## anatase titanium dioxide, Cr substituting for Ti, charge 0, spin 1, about C2v symmetry, nucleus: Ti with 6 O at 1.94 to 1.98 Å, 3.75 Å from the atom with the most spin, mean of 2 alike
DFT-HSE06 results
remark: hardly checked against measurements for such a metal
isotropic ⁴⁷Ti hyperfine coupling a: 0.74 MHz
axial ⁴⁷Ti hyperfine coupling b (A∥ = a + 2b): -0.07 MHz